First-principles data

Ba1 Bi1 F1 Mg1 (P4/nmm, No. 129), Cs atom occupying a Ba lattice site
functional: the study of a defect (r2SCAN+rVV10, against HSE06's band edges)
defect's formation energy in mid-gap, under the growth that favours it: 0.62 eV

Sn3O4 (P21/c), V on Sn's site
functional: the study of a defect (r2SCAN+rVV10, against HSE06's band edges)
defect's formation energy in mid-gap, under the growth that favours it: 0.65 eV

Hg1 Mg1 P4 Si2 (I-4, No. 82), P self-interstitial
functional: the study of a defect (r2SCAN, against HSE06's band edges)
defect's formation energy in mid-gap, under the growth that favours it: 2.58 eV
interstitial's formation energy in mid-gap, from its element: 2.50 eV

As4 Be1 Ge2 Zn1 (I-42m, No. 121), Mg atom occupying a Ge lattice site
functional: the study of a defect (r2SCAN, against HSE06's band edges)
defect's formation energy in mid-gap, under the growth that favours it: 1.37 eV

2H-SiC, Pb atom occupying a Si lattice site
functional: the study of a defect (r2SCAN, against HSE06's band edges)
defect's formation energy in mid-gap, under the growth that favours it: 4.43 eV

cation-ordered wurtzite Zn3WN4, Cu atom occupying a Zn lattice site
functional: the study of a defect (r2SCAN, against HSE06's band edges, with one trapped carrier's self-interaction removed)
defect's formation energy in mid-gap, under the growth that favours it: 2.07 eV
defect's formation energy in mid-gap on its cheapest site, under the growth that favours it: 2.07 eV

WZ InAs, Cd atom occupying an In lattice site
functional: the study of a defect (r2SCAN, against HSE06's band edges)
defect's formation energy in mid-gap, under the growth that favours it: 0.50 eV

Ba3 N8 O8 Si8 Sr1 (P1, No. 1), Au interstitial
functional: the study of a defect (r2SCAN, against HSE06's band edges)
defect's formation energy in mid-gap, under the growth that favours it: 3.80 eV
mid-gap cost of interstitial Au from its element: 3.74 eV

Lu3Ga5O12 (Ia-3d), interstitial Al
functional: the study of a defect (r2SCAN, against HSE06's band edges, with one trapped carrier's self-interaction removed)
defect's formation energy in mid-gap, under the growth that favours it: 2.09 eV
interstitial's formation energy in mid-gap, from its element: -1.03 eV

Be1 Cu2 Se4 Sn1 (I-4, No. 82), C atom occupying a Se lattice site
functional: the study of a defect (r2SCAN, against HSE06's band edges)
defect's formation energy in mid-gap, under the growth that favours it: 3.42 eV

Ge3Si (P-4m2), interstitial Zn
functional: the study of a defect (r2SCAN, against HSE06's band edges)
defect's formation energy in mid-gap, under the growth that favours it: 2.55 eV
interstitial's formation energy in mid-gap, from its element: 2.55 eV

NiAs-type MgTe (P6_3/mmc, No. 194), Cl atom occupying a Te lattice site
functional: the study of a defect (r2SCAN+rVV10, against HSE06's band edges)
defect's formation energy in mid-gap, under the growth that favours it: 0.01 eV

Al14 O33 Sr12 (I-4, No. 82), Be interstitial
functional: the study of a defect (r2SCAN, against HSE06's band edges)
defect's formation energy in mid-gap, under the growth that favours it: -1.14 eV
interstitial's formation energy in mid-gap, from its element: -1.92 eV

Cd2 Mg2 Se3 Te1 (C2, No. 5), Na atom occupying a Cd lattice site
functional: the study of a defect (r2SCAN+rVV10, against HSE06's band edges, with one trapped carrier's self-interaction removed)
defect's formation energy in mid-gap, under the growth that favours it: 0.71 eV
defect's formation energy in mid-gap on its cheapest site, under the growth that favours it: 0.71 eV

Cd1 Ga4 S1 Sb4 (R3m, No. 160), H interstitial
functional: the study of a defect (r2SCAN+rVV10, against HSE06's band edges)
defect's formation energy in mid-gap, under the growth that favours it: 1.73 eV

Cd2 P4 Si1 Sn1 (I-4, No. 82), Cr atom occupying a Si lattice site
functional: the study of a defect (r2SCAN, against HSE06's band edges)
defect's formation energy in mid-gap, under the growth that favours it: 1.30 eV
defect's formation energy in mid-gap on its cheapest site, under the growth that favours it: 1.30 eV